With vdW-DF2, we obtain for tBuNH2 adsorbed on bare NiSi(010), in the setting Pnma, whose b is the shortest axis (molecular adsorption, coverage 0.89 nm⁻²) (remark: the thin slab distorts; the surface is metastable, as it has a lower form) a shortest bond from adsorbate N to surface Si of 2.03 Å. Calculations on NH adsorbed on Si-terminated tetragonal MoSi2(112) precovered with 9.7 N per nm² (1.24 nm² cell) with rev-vdW-DF2 (remark: the surface itself rearranges; the layer has a lower arrangement that the search missed; may include a further rebuilding of the surface) yield a shortest bond from adsorbate N to surface Si of 1.75 Å and a N-H bond length within the adsorbate of 1.01 Å.